Calculations on CaCuLuS3 in #62 with r²SCAN yield a density of 5.20 g/cm³, an energy above competing phases of -11 meV/atom and a cohesive energy of 5.06 eV/atom. With a learned potential, on a structure that the potential relaxed and DFT didn't, we obtain for C2Ta4Te in #166 a volume by a learned potential, on a structure that it relaxed and DFT didn't of 16.59 Å³ per atom, a formation energy by a learned potential, on a structure that it relaxed and DFT didn't of -0.253 eV per atom and an energy above rivals by a learned potential, on a structure that it relaxed and DFT didn't of 420 meV per atom. Calculations on ScZrN2 in P4/mmm with r²SCAN yield a bulk modulus of 242 GPa. With r2SCAN+rVV10, we obtain for F6K3Sc in #206 a density of 2.52 g/cm³ and a cohesive energy of 4.78 eV/atom. With r²SCAN, we obtain for FrP2Ru2 in #139 a calculated band gap of 0.00 eV. With r²SCAN, we obtain for HSn2Ti6 in #139 a calculated band gap of 0.00 eV. With r²SCAN, we obtain for Cu2Al3 in P-3m1 a formation energy of -0.19 eV per atom. With r2SCAN, at 300 K with vibrations, we obtain for ordered Ba0.125Ca0.875WO4 in #81 a volume at 300 K with vibrations by r2SCAN of 13.66 Å³ per atom. Calculations on BaBi5Ti3 in #191 with r2SCAN+rVV10 yield a formation energy of -0.47 eV per atom. With r2SCAN+rVV10, we obtain for the (112) surface of InAsO4 in Cmcm a semilocal ionisation energy of 7.93 eV and a semilocal electron affinity of 5.58 eV. With r2SCAN0, we obtain for F48In7PbSc7Zr in #1 a formation energy of -3.62 eV per atom. With HSE06, we obtain for BaCo2La2O8Th in #123 a net magnetic moment of 0.00 μB per atom. Calculations on CoLiP in #189 with r2SCAN+rVV10 yield a shear modulus of 75 GPa and a Young's modulus of 190 GPa. With r²SCAN, we obtain for a (001) slab of Pt3W in #8 a surface energy of 2.31 J/m². With r2SCAN+U, we obtain for MnO4V in #15 a net magnetic moment of 0.00 μB per atom. Calculations on Ag3SiO4 in R3c with r²SCAN yield a density of 6.59 g/cm³, an energy above competing phases of 33 meV/atom, a cohesive energy of 4.28 eV/atom and a states at Fermi level of 0.30 per eV per atom.